DFT results

HSE06 on r2SCAN geometries gives an In atom (neighbours O at 2.05, 2.07, 2.13, 2.29 and 2.45 Å; nearest metal Zn at 3.17 Å; 2.66 Å from the defect) at an O vacancy holding two H (charge +1; as two H on metals; the missing O was bonded to 1 Ga and 3 Zn; nearest metals Zn at 1.8 Å, Zn at 1.9 Å, Zn at 2.6 Å, Ga at 3.1 Å and In at 3.4 Å) in non-crystalline InGaZnO4 (remark: a learned potential made the glass; the structure isn't a minimum in HSE06; this method's Ga and In couplings were 30 to 70% too small in two measured radicals; the isotropic part lacks core polarization; this form is never the stable one in HSE06) an isotropic hyperfine parameter a for In-115 of -85.3 MHz, a ¹¹⁵In A-tensor principal value (smallest by absolute value) of -82.6 MHz, an A_mid(¹¹⁵In) (hyperfine principal value of intermediate magnitude) of -86.0 MHz and a ¹¹⁵In A-tensor principal value (largest by absolute value) of -87.3 MHz.